DFT results

crystal & symmetry & method & plasma energy [eV] & root mean square Fermi speed [×10⁶ m/s] & states of both spins at Fermi level [per eV per atom] & electron phonon coupling lambda & transport electron phonon coupling & phonon energy below which half of the transport coupling lies [meV] \\
\hline
V4AuGaC2 & P-6m2 & PBEsol + SOC & 3.3 & 0.34 & 0.44 & 0.21 & 0.22 & 32 \\